Within scalar-relativistic CCSD(T), an isolated neutral Ti–Y atom pair (collision treated classically, repulsive wall only, lowest state found, as a function of relative translational energy) (remark: not checked against measurements; less sure, as one determinant describes the pair poorly) is found to have a MTCS at 100 eV of 4.03 Å², a MTCS at 300 eV of 2.48 Å², a MTCS at 1000 eV of 1.30 Å² and a MTCS at 3000 eV of 0.637 Å².

Within r2SCAN-D4//ωB97X-D3(BJ), Sc⁺ production in the gas phase through e⁻ + ScBr → Sc⁺ + Br + 2e⁻ (remark: not checked against measurements; includes a large, rough spin-orbit shift; a ground state's spin is unsure; an electronic state is unsure) is found to have a thermochemical threshold at 0 K of 10.51 eV.

Within rev-vdW-DF2, atomic O adsorbed on bare θ-TaN(0001), ending in Ta (coverage 1.12 per nm²) (remark: the surface is metastable, as it has a lower form) is found to have a closest bonding distance of adsorbate O to surface Ta of 2.05 Å.

Within transition-state theory on HSE06-D3(BJ)//r2SCAN+rVV10, the etch step (*C)2SiH2 + H(g) → (*C)SiH3 + *C• (H• breaking the Si-C back bond, from the Si side; once the site has reacted with 1 H2) on H-terminated 4H-SiC(0001) (one H per surface Si atom) (A_cell = 0.98 nm²) (remark: this method missed its lab check on barriers; a lower path may exist; on the hexagonally stacked one of this polytype's two terraces; semilocal DFT tends to lower or remove radicals' barriers) is found to have a decadic logarithm of the barrier-crossing frequency per vacant site in s⁻¹ from the gas at 1 Torr and 25 °C of 2.9, a decadic logarithm of the barrier-crossing frequency per vacant site in s⁻¹ from the gas at 1 Torr and 250 °C of 3.9 and a decadic logarithm of the barrier-crossing frequency per vacant site in s⁻¹ from the gas at 1 Torr and 600 °C of 4.5.

O at the coherent Σ3 (112)[1-10] twin STGB of Mo (bcc) (interstitial solute, areal density 2.74 nm⁻²) was studied in PBEsol + Landauer transport (remark: the same calculation in r2SCAN missed its lab check on pure metals' clean boundaries; may not be converged), where its excess specific resistance relative to the clean boundary equals 0.166 fΩ m², its Sharvin-corrected specific resistance equals 0.815 fΩ m², its average electron reflection coefficient equals 50.2 % and its area-normalized Landauer conductance equals 0.6164 ×10¹⁵ S/m².

Within r²SCAN, an O atom (bonded to 2 In and 1 Ga; 3.00 Å from the defect) at an O vacancy holding two H (charge +2; as one H on metal and a hydroxyl; the missing O was bonded to 2 In and 1 Ga; nearest metals Ga at 1.9 Å, In at 2.1 Å, In at 2.2 Å, Ga at 3.2 Å and Ga at 3.2 Å) in amorphous In-Ga-Zn oxide (In:Ga:Zn = 1:3:2) (remark: not checked against measurements; a learned potential made the glass; without the cell's charged background, about 0.2 eV higher per unit of positive charge; with the core hole its sign may differ) is found to have an O 1s binding energy shift in the initial-state approximation, relative to the O mean in the pristine film of 0.19 eV and an initial-state O 1s core-level binding energy shift relative to the same atom in the defect-free structure of 0.17 eV.

Within RPBE//rev-vdW-DF2, the dissociation step *SiCl3CH3 → *CH3 + *SiCl3 on the (0001) facet of Ru (remark: not checked against measurements) is found to have a reaction energy at infinite separation of the adsorbed species of -0.96 eV.

A Zn atom (bonded to 5 O; 3.74 Å from the defect) at an O vacancy (charge +2; the missing O was bonded to 2 Ga and 1 Zn; nearest metals Ga at 1.8 Å, Zn at 2.0 Å, Ga at 2.7 Å, Zn at 3.0 Å and Zn at 3.5 Å) in amorphous InGaZnO_x (In/Ga/Zn molar ratio 1/3/6) was studied in LAK on r2SCAN geometries (remark: such values missed their lab check; a learned potential made the glass; includes a lasting rearrangement of the glass), where its ⁶⁷Zn quadrupole coupling constant (C_Q) equals 32.7 MHz.